According to r²SCAN, the point defect V_Si in platinum silicide Pt2Si [I4/mmm, tetragonal] (remark: this method missed its lab check on diffusion in compounds; a lower path may exist) has an Em in the basal plane of 3.05 eV, an activation energy for diffusion in the basal plane (formation + migration), stoichiometric crystal at 300 °C of 4.21 eV, an Em along c of 3.95 eV and an activation energy for diffusion along c (formation + migration), stoichiometric crystal at 300 °C of 5.11 eV. According to r²SCAN, He_i diffusion in fcc Cu (path: the lowest for long-range travel) has a migration energy ΔEm of 0.09 eV. At the GGA-PBEsol level, complex of one Al atom on an Hf site and one Hf vacancy in Al-Hf compound Al3Hf [I4/mmm, tetragonal] (TiAl3 prototype, Pearson symbol tI8) (remark: the same calculation in r2SCAN missed its lab check on diffusion in compounds; its lowest form is 2 × Hf vacancy plus Al interstitial) shows an Em in the basal plane of 2.92 eV, an activation energy for diffusion in the basal plane (formation + migration), stoichiometric crystal at 300 °C of 6.50 eV, a migration energy in the basal plane, referenced to the lowest-energy metastable state on the migration path of 2.61 eV, an Em along c of 4.51 eV, an activation energy for diffusion along c (formation + migration), stoichiometric crystal at 300 °C of 8.09 eV and a migration energy along c, referenced to the lowest-energy metastable state on the migration path of 4.20 eV. At the r²SCAN level, cobalt diffusing by the vacancy mechanism in niobium carbide NbC [Fm-3m, cubic] (C-site substitutional–vacancy pair, vacancy also on the C site) (remark: not checked against measurements; activation energies built on it missed their lab check) shows an activation energy for migration in three dimensions of 2.34 eV and a highest saddle-point energy for solute jumps, relative to the most stable solute–vacancy pair of 1.25 eV. According to optB86b-vdW on r²SCAN geometries, Au migration by the vacancy mechanism in WSi2 [I4/mmm] (on W's site, paired with a vacancy of W) (remark: not checked against measurements; an upper bound; activation energies built on it missed their lab check) has an Em in the (001) plane of 6.45 eV, an upper bound on the migration barrier for three-dimensional diffusion of 7.47 eV and a highest saddle-point energy for solute jumps, relative to the most stable solute–vacancy pair of 2.07 eV. At the optB86b-vdW on r²SCAN geometries level, copper diffusing by the vacancy mechanism in molybdenum silicide MoSi2 [I4/mmm, tetragonal] (Si-site substitutional–vacancy pair, vacancy also on the Si site) (remark: not checked against measurements; a lower, disordered structure isn't counted; activation energies built on it missed their lab check) shows an Em in the (001) plane of 0.32 eV, an upper bound on the migration barrier for three-dimensional diffusion of 1.63 eV and a highest saddle-point energy for solute jumps, relative to the most stable solute–vacancy pair of 0.32 eV. At the GGA-PBEsol level, the Rh adatom on Si-terminated B20 RhSi(110) (ideal cut, lowest-energy termination) (remark: the same calculation in r2SCAN missed its lab check on pure metals' adatoms; a lower path may exist) shows a migration energy perpendicular to [001] of 1.47 eV and a total activation energy of diffusion (E_form + E_mig), direction perpendicular to [001], stoichiometric crystal at 300 °C of 2.75 eV. At the r²SCAN level, Cu migration by the interstitial mechanism in monoclinic ZrO2 [P21/c] (path: the lowest for long-range travel within one plane, charge +1) (remark: not checked against measurements) shows a migration energy ΔEm of 1.73 eV, a migration volume (positive if pressure raises the barrier) of 6.9 Å3, a strain derivative of the migration barrier for biaxial strain in the (001) plane (tensile positive) of -97 meV/% and a strain derivative of the migration barrier for uniaxial stress along [100] (tensile strain positive) of -32 meV/%. At the r²SCAN level, the Si atom adsorbed on the Si-terminated C49-TiSi2(021) surface (bulk-truncated surface) (remark: this method missed its lab check on pure metals' adatoms; another, rearranged cut of this plane is lower; this ideal face wouldn't be stable in equilibrium) shows a barrier height for migration along the [100] direction of 0.41 eV and a migration energy in the [100] direction referenced to the lowest metastable state on the path of 0.05 eV. At the RPBE level, diffusion of aluminum-site molybdenum via aluminum vacancies in fcc Al (path: the lowest for long-range travel) shows a migration energy ΔEm of 2.24 eV. According to GGA-PBEsol, Ni migration by the interstitial mechanism in wurtzite AlN [P63mc] (path: the lowest for long-range travel within one plane, charge +2) (remark: not checked against measurements) has a migration energy ΔEm of 1.63 eV and a migration volume (positive if pressure raises the barrier) of 5.8 Å3. At the GGA-PBEsol level, the point defect V_Mo in Mo [Im-3m, cubic] (supercell size increased to 250 sites) (remark: the same calculation in r2SCAN missed its lab check on diffusion in compounds, but not in pure metals) shows a migration energy ΔEm of 1.26 eV. According to GGA-PBEsol, diffusion of zinc-site titanium via zinc vacancies in wurtzite ZnO (path: the lowest for long-range travel within one plane, charge 0) (remark: not checked against measurements) has a migration energy ΔEm of 1.37 eV. At the RPBE on r²SCAN geometries level, Al_i diffusion in vanadium nitride V2N [P-31m, trigonal] (remark: not checked against measurements) shows an Em in the (001) plane of 1.56 eV, an activation energy for migration in three dimensions of 1.73 eV and an E_sol of Al at the highest saddle point (μ_Al = E_bulk) of 6.65 eV. At the PBEsol on r²SCAN geometries level, Re migration by the vacancy mechanism in Re [P63/mmc] (self-diffusion) (remark: not checked against measurements) shows an activation energy for migration in three dimensions of 1.77 eV. According to r²SCAN, diffusion of the Al vacancy along the (10-14) twin boundary in corundum Al2O3 (charge -3) (remark: not checked against measurements; no finite-size charge correction; the two grains differ in potential) has a migration activation energy Ea,m parallel to [-12-10] of 1.73 eV, a migration activation energy Ea,m parallel to [-2021] of 2.13 eV and a migration barrier along the easiest direction, referenced to bulk of -0.47 eV.